cobalt aluminide (CoAl) (space group Pm-3m), C at a vacancy trap on the Al sublattice, C coordinated by 4 Co and 1 Al
functional: r2SCAN+rVV10 on rescaled r2SCAN geometries
remark: not checked against measurements; run without spin, though r2SCAN would give the crystal moments
interstitial C–vacancy binding energy without zero-point correction (positive = attractive): 2.38 eV
C–vacancy binding energy (relative to interstitial C, positive for attraction, with r2SCAN ZPE correction): 2.41 eV

copper dialuminide (CuAl2) (space group I4/mcm), C at a vacancy trap on the Cu sublattice, C adjacent to 5 Al
functional: r2SCAN+rVV10 on rescaled r2SCAN geometries
remark: not checked against measurements
interstitial C–vacancy binding energy without zero-point correction (positive = attractive): 0.41 eV
C–vacancy binding energy (relative to interstitial C, positive for attraction, with r2SCAN ZPE correction): 0.41 eV

nickel monoaluminide (NiAl) (space group Pm-3m), C at a vacancy trap on the Ni sublattice, C coordinated by 1 Ni and 4 Al
functional: RPBE on rescaled r2SCAN geometries
remark: not checked against measurements
interstitial C–vacancy binding energy without zero-point correction (positive = attractive): 0.39 eV
C–vacancy binding energy (relative to interstitial C, positive for attraction, with r2SCAN ZPE correction): 0.41 eV

platinum dialuminide (PtAl2) (space group Fm-3m), C at a vacancy trap on the Pt sublattice, C adjacent to 8 Al
functional: r2SCAN
remark: not checked against measurements; a lower, broken-up form of the interstitial isn't counted
interstitial C–vacancy binding energy without zero-point correction (positive = attractive): 2.74 eV
Eb of interstitial C to the vacancy (with ZPE, Eb > 0 for attraction): 2.81 eV

intermetallic OsAl (space group Pm-3m), C at a vacancy trap on the Al sublattice, C coordinated by 4 Os and 1 Al
functional: RPBE on rescaled r2SCAN geometries
remark: not checked against measurements; the lone vacancy reconstructs, with one Os atom moved from its own site to a site of Al
interstitial C–vacancy binding energy without zero-point correction (positive = attractive): 0.69 eV
C–vacancy binding energy (relative to interstitial C, positive for attraction, with r2SCAN ZPE correction): 0.71 eV

purple plague (AuAl2) (space group Fm-3m), C at a vacancy trap on the Al sublattice, C surrounded by 4 Al and 1 Au, with matrix Au pushed off the regular sites
functional: r2SCAN
remark: not checked against measurements
interstitial C–vacancy binding energy without zero-point correction (positive = attractive): 1.33 eV
Eb of interstitial C to the vacancy (with ZPE, Eb > 0 for attraction): 1.35 eV

titanium trialuminide (TiAl3) (space group I4/mmm), C at a vacancy trap on the Ti sublattice, C coordinated by 4 Al and 1 Ti
functional: r2SCAN+rVV10 on rescaled r2SCAN geometries
remark: not checked against measurements; a site further from the vacancy may bind it more
interstitial C–vacancy binding energy without zero-point correction (positive = attractive): -0.37 eV
C–vacancy binding energy (relative to interstitial C, positive for attraction, with r2SCAN ZPE correction): -0.36 eV

iridium monosilicide (IrSi) (space group Pnma), C at a vacancy trap on the Ir sublattice, C coordinated by 3 Si and 1 Ir
functional: r2SCAN
remark: not checked against measurements
interstitial C–vacancy binding energy without zero-point correction (positive = attractive): 0.52 eV
Eb of interstitial C to the vacancy (with ZPE, Eb > 0 for attraction): 0.51 eV